formula & symmetry & method & remark & energy of mixing from NaTaO3 and NaNbO3 in the Pm-3m structure [meV/atom] \\
\hline
Na4TaNb3O12 & Im-3m & SevenNet-0 (machine-learned potential) & doubtful: the cell and its end members may not have kept one structure & 0.618 \\
Na2TaNbO6 & P4/mmm & r2SCAN meta-GGA & doubtful: it includes the strain energy of another functional's geometry & 0.292 \\
NbTa$_2$Na$_3$O$_9$ & P$\bar{3}$m1, No. 164 & DFT (PBE) & doubtful: the cell and its end members may not have kept one structure & 0.326 \\
NbTa$_3$Na$_4$O$_{12}$ & Im$\bar{3}$m, No. 229 & DFT-LDA & doubtful: the cell and its end members may not have kept one structure & 0.173 \\